Crystal, Space group, System, Functional, Remark, VBM depth below vacuum [eV]
tetragonal ordered HgSe0.2Te0.8 (100) surface, #82, film thickness 20.3 Å, r²SCAN+D3(BJ), -, 5.24
tetragonal ordered Cd0.4Zn0.6S0.8Se0.2 (100) surface, #119, film thickness 7.9 Å, N12, -, 5.73
orthorhombic RbK2Cl3 (010) surface, #71, film thickness 9.5 Å, r²SCAN, -, 6.42
monoclinic InGaSe3, #12, "free-standing 2D crystal, 2-layer", r²SCAN, -, 6.31
trigonal ordered Si0.5Sn0.5 (10-10) surface, #164, "d_slab = 14.7 Å, hydrogen termination", HSE, -, 4.74
SrO4Cl2, Ccce, "sheet, 2 layers", PBEsol+D3, -, 4.66
Mg2CdZn2Se5, R3m, "(11-20) surface, 8.2 Å film", r²SCAN+D3(BJ)-ATM, -, 6.09
monoclinic AgBi2S3Cl (010) surface, #11, film thickness 4.0 Å, LAK, -, 5.58
Sb4SSeTe4, Cm, "sheet, 1 layer", DFT-LDA, doubtful, 5.17
SiS2, -, free-standing 2D crystal, GGA-PBEsol, -, 6.39
tetragonal ordered GaP0.75Sb0.25 (100) surface, #121, film thickness 14.0 Å, r²SCAN, -, 4.75
monoclinic AsS2, #5, "free-standing 2D crystal, 1 monolayer", r²SCAN+D3(BJ)-ATM, -, 5.91
InSe3, P1, "sheet, 1 layer", HSE06+D3, doubtful, 5.71
orthorhombic ordered MgS0.5Se0.5 (100) surface, #59, film thickness 3.8 Å, r²SCAN, -, 5.64
MgCd3Zn2S6, -, "(10-10)-oriented film, t_film ≈ 12 Å, surface ∥ parent {11-20}_hex, O replacing the outermost S", TM, -, 5.94
PbGe2F6, C2/m, "(010) surface, 13.9 Å film", OFR2, -, 5.81